DFT-HSE06 gives RaSn$_{2}$O$_{4}$H$_{2}$ (space group P2$_{1}$/m, No. 11) a calculated least direct gap of 3.00 eV, a calculated band gap with spin-orbit coupling of 2.74 eV and a calculated least direct gap with spin-orbit coupling of 2.99 eV.
r²SCAN+rVV10 predicts that C$_{12}$H$_{12}$IN$_{3}$O (space group P$\bar{1}$, No. 2) has a calculated least direct gap of 3.07 eV and a calculated band gap with spin-orbit coupling of 2.82 eV.
r²SCAN+rVV10 gives KHgNbBr6 (space group P-31c) a calculated least direct gap of 0.36 eV and a calculated band gap with spin-orbit coupling of 0.31 eV.
DFT-HSE06 gives Mn$_{2}$Tl$_{2}$Br$_{7}$ (space group P$\bar{1}$, No. 2) a calculated least direct gap of 0.86 eV and a calculated band gap with spin-orbit coupling of 0.46 eV.
DFT-HSE06 predicts that RuAg$_{3}$F$_{6}$ (space group P2$_{1}$/c, No. 14) has a calculated least direct gap of 2.02 eV.
DFT-HSE06 gives CrCeS$_{3}$ (space group Pnma, No. 62) a calculated least direct gap of 0.97 eV.
DFT-HSE06 gives ordered MnI$_{2.5}$Cl$_{0.5}$ (space group Pm, No. 6) a calculated least direct gap of 0.45 eV.
DFT-HSE06 predicts that HfSnTe3 (space group Pnma) has a calculated least direct gap of 0.74 eV, a calculated band gap with spin-orbit coupling of 0.47 eV and a calculated least direct gap with spin-orbit coupling of 0.49 eV.
DFT-HSE06 predicts that C$_{10}$H$_{10}$F$_{6}$N$_{2}$O$_{4}$ (space group P2$_{1}$/c, No. 14) has a calculated least direct gap of 5.75 eV and a calculated band gap with spin-orbit coupling of 5.73 eV.
DFT-HSE06 gives HfV2MoO6 (space group R3) a calculated least direct gap of 2.07 eV.
DFT-HSE06 predicts that C$_{4}$H$_{17}$B$_{11}$ (space group P2$_{1}$/m, No. 11) has a calculated least direct gap of 4.34 eV and a calculated band gap with spin-orbit coupling of 4.34 eV.
DFT-r2SCAN gives BaAg2PbF8 (space group I-4) a calculated least direct gap of 0.77 eV and a calculated band gap with spin-orbit coupling of 0.73 eV.
DFT-HSE06 gives SrBaNF (space group R3m, No. 160) a calculated least direct gap of 2.98 eV and a calculated band gap with spin-orbit coupling of 2.78 eV.
DFT-HSE06 predicts that Tl2TiCl5 (space group Pmmm) has a calculated least direct gap of 2.59 eV and a calculated band gap with spin-orbit coupling of 2.57 eV.
DFT-HSE06 predicts that CeAg2CsBr6 (space group R3) has a calculated least direct gap of 3.28 eV.
DFT-HSE06 predicts that CuPtO4 (space group P21/c) has a calculated least direct gap of 0.23 eV.